AgGa3 in P4/mmm; HSEsol+SOC; density of states within about 0.2 eV of the Fermi level: 0.285 states/eV per atom
LiBC in P-6m2; mBEEF; density of states within about 0.2 eV of the Fermi level: 0.039 states/eV per atom
PtCu2Al3 in Cmmm; SCAN+rVV10; density of states within about 0.2 eV of the Fermi level: 0.261 states/eV per atom
BaPdAs2 in Cmcm; PBEsol; density of states within about 0.2 eV of the Fermi level: 0.323 states/eV per atom
La2InGa3Al4 in Amm2, +1.6% strain applied along the [001] axis; vdW-DF3-opt2; density of states within about 0.2 eV of the Fermi level: 0.492 states/eV per atom
Al2ZrN2 in R-3m, on the lattice of Sc2ZrN2; HSE06+D3(BJ); density of states within about 0.2 eV of the Fermi level: 0.154 states/eV per atom
V2MoN3 in R32, with the lattice vectors of Ta2MoN3; PBEsol; density of states within about 0.2 eV of the Fermi level: 0.516 states/eV per atom
MgAlIn2 in I-4m2, (001) in-plane biaxial strain of -3%; LDA; density of states within about 0.2 eV of the Fermi level: 0.401 states/eV per atom; mean Fermi velocity: 12.93 10⁵ m/s; mean in-plane stress, positive in tension: -0.879 GPa